{"compound": "titanium oxyfluoride", "space_group": "P4/mmm", "system": "1.5 GPa", "method": "LDA", "a-axis length [Å]": 3.842, "lattice constant c [Å]": 3.637, "mass density [g/cm3]": 3.151, "mean nearest-neighbour distance [Å]": 1.870, "d_min(O–first shell) [Å]": 1.818, "maximum first-shell O–neighbour separation r_max [Å]": 1.818, "observed": "TiOF2 (cubic, Pm-3m) at ambient pressure: density 3.09 g/cm³ (X-ray diffraction)"}
{"compound": "AlN", "system": "sheet", "method": "GGA-PBE", "a-axis length [Å]": 3.126, "mean nearest-neighbour distance [Å]": 1.805, "thickness t measured between outermost atomic centres [Å]": 0.000}
{"compound": "SiV₂MoO₁₀", "system": "2D form", "method": "GGA-PBEsol", "a-axis length [Å]": 6.173, "mean nearest-neighbour distance [Å]": 1.667, "thickness t measured between outermost atomic centres [Å]": 6.022, "d_min(Si–first shell) [Å]": 1.657, "maximum first-shell Si–neighbour separation r_max [Å]": 1.657}
{"compound": "Pb2BiTaO6", "space_group": "P4/mmm", "system": "at 9 GPa", "method": "GGA-PBE", "a-axis length [Å]": 4.170, "lattice constant c [Å]": 8.387, "mass density [g/cm3]": 10.25, "mean nearest-neighbour distance [Å]": 2.210, "d_min(O–first shell) [Å]": 1.931, "maximum first-shell O–neighbour separation r_max [Å]": 2.085}